Simulation summary

A Si atom (in C2H6FSi; bonded to F and 2 C, and to 2 Mo of the surface) of reacted SiMe3F (split into C2H6FSi (on Mo) and CH3 (on Mo)) on bare Mo(110) slab (θ = 0.89 nm⁻²) was studied in PBEsol ΔSCF on r2SCAN+rVV10 geometries (remark: not checked against measurements; other products may be lower), where its core-level Si 2p3/2 binding-energy shift (relative to Si bonded to F and 3 C in gaseous SiMe3F, after adding the adsorbate-free surface's work function) equals -1.66 eV.
A Si atom (in ClH2Si; bonded to 2 H and Cl, and to O of the surface) of reacted SiH2Cl2 (split into ClH2Si (on O) and Cl (on Al)) on (1-102) face of alpha-phase Al2O3, hydroxylated to 4.1 terminally bound and 4.1 bridge-bonded OH per nm² (θ = 0.82 nm⁻²) was studied in r2SCAN ΔSCF on r2SCAN+rVV10 geometries (remark: not checked against measurements; other products may be lower), where its binding-energy shift ΔEB of the Si 2p3/2 level from that of Si bound to 2 H and 2 Cl in gaseous SiH2Cl2 equals -0.64 eV, its initial-state contribution to the Si 2p3/2 core-level shift relative to Si bonded to 2 H and 2 Cl in gas-phase SiH2Cl2 equals 0.25 eV and its electronic relaxation component of the Si 2p3/2 core-electron binding energy (CEBE) shift from Si coordinated by 2 H and 2 Cl in gas-phase SiH2Cl2 equals -0.89 eV.
A Si atom (in H2ISi; bonded to 2 H and I, and to Cl of the surface) of reacted SiH2I2 (split into ClH2ISi (with Cl from the slab, with no bond to the surface) and I (on Ge)) on Cl-terminated Si0.5Ge0.5(100)-(2×1) (one Cl per dimer atom) (θ = 0.82 nm⁻²) was studied in PBEsol ΔSCF on r2SCAN+rVV10 geometries (remark: not checked against measurements; one random arrangement of the alloy; other products may be lower), where its binding-energy shift ΔEB of the Si 2p3/2 level from that of Si bound to 2 H and 2 I in gaseous SiH2I2 equals -0.80 eV.
A Si atom (in Cl3Si; bonded to 3 Cl, and to O of the surface) of the adsorbed product of the step Si2Cl6 → SiCl3* + SiCl3* (SiCl3 = trichlorosilyl) on MgO(100) (clean surface) (θ = 0.71 nm⁻²) was studied in HSE06 ΔSCF on r2SCAN+rVV10 geometries (remark: not checked against measurements; the product may have lower forms), where its Si 2p3/2 core-level shift (CLS) from the line of Si with bonds to 3 Cl and to Si in gas-phase Si2Cl6 equals -1.01 eV.
Within r2SCAN ΔSCF on r2SCAN+rVV10 geometries, a Si atom (in SiH2; bonded to 2 H, and to 2 Pt of the surface) of the adsorbed product of the step SiH2Cl* → SiH2* + Cl* (earlier: SiH2Cl2 dissociates at its bond to Cl) on bare Pt(111) slab (θ = 0.94 nm⁻²) (remark: not checked against measurements; the program warned about the relaxation's electronic state; the product may have lower forms) is found to have a work-function-corrected Si 2p3/2 BE shift (adsorbate-free surface Φ added) relative to Si coordinated by 2 H and 2 Cl in gas-phase SiH2Cl2 of -3.75 eV, a ΔEB(Si 2p3/2), initial-state part (vs. Si bound to 2 H and 2 Cl in gas-phase SiH2Cl2, adsorbate-free surface WF added) of -0.43 eV and a final-state (screening) part of the Si 2p3/2 shift (relative to Si bonded to 2 H and 2 Cl in gaseous SiH2Cl2, after adding the adsorbate-free surface's work function) of -3.32 eV.
Within PBEsol ΔSCF on r2SCAN+rVV10 geometries, a Si atom (bonded to 3 H and N) of intact adsorbed SiH3(NEt2) on amorphous HfO2 with 6.7 OH per nm² (coverage 0.84 per nm²) (remark: not checked against measurements; one small patch, and a learned potential made the glass) is found to have a core-level Si 2p3/2 binding-energy shift (relative to Si bonded to 3 H and N in gaseous SiH3(NEt2)) of -0.93 eV.
A Si atom (in C4H12NOSi; bonded to H, O and N, and to O of the surface) of the adsorbed product of the step O-SiH2(NHtBu)* + OH → O-SiH(NHtBu)(OH)* + H (earlier: SiH2(NHtBu)2 binds at O-H and loses NHtBu as tBuNH2) on hydroxylated α-cristobalite SiO2(101) (single silanols, 4.9 OH/nm²) (θ = 0.61 nm⁻²) was studied in PBEsol ΔSCF on r2SCAN+rVV10 geometries (remark: not checked against measurements; the product may have lower forms), where its core-level Si 2p3/2 binding-energy shift (relative to Si bonded to 2 H and 2 N in gaseous SiH2(NHtBu)2) equals 1.33 eV.
A Si atom (in SiH3; bonded to 3 H, and to 2 Ti of the surface) of the adsorbed product of the step SiH3(NiPr2) → SiH3* + NiPr2* on TiN(100) (clean surface) (θ = 0.86 nm⁻²) was studied in PBEsol ΔSCF on r2SCAN+rVV10 geometries (remark: not checked against measurements; the product may have lower forms), where its Si 2p3/2 CLS (reference: Si bonded to 3 H and N in SiH3(NiPr2) gas, WF of the adsorbate-free surface added) equals -3.63 eV.